Calculated properties

According to RPBE, the Si adatom on Si/Ti-terminated C49 TiSi2(130) (ideal cut, lowest-energy termination) (remark: the same calculation in r2SCAN missed its lab check on pure metals' adatoms; uses lower magnetic states in which it wasn't relaxed; this ideal face wouldn't be stable in equilibrium) has a migration barrier parallel to [001] of 0.16 eV.
According to r2SCAN meta-GGA, Al migration by the interstitial mechanism in MoSi2 (I4/mmm) (remark: not checked against measurements) has a migration barrier within the (001) plane of 1.01 eV and an upper bound on the migration barrier for three-dimensional diffusion of 3.46 eV.
According to r2SCAN meta-GGA, diffusion of the Al self-interstitial in bulk RhAl (remark: this method missed its lab check) has a migration energy of 0.19 eV.
According to r2SCAN meta-GGA, H(i) diffusion in θ-Al2O3 (C2/m, monoclinic) (path: the lowest for long-range travel along one line, charge +1) (remark: not checked against measurements) has a migration barrier of 0.31 eV, a migration volume ΔV_m = ∂E_m/∂P of -1.8 Å^3, a strain derivative of the migration barrier for biaxial strain in the (001) plane (tensile positive) of 40 meV/% and a strain derivative of the migration barrier for uniaxial stress along [100] (tensile strain positive) of 20 meV/%.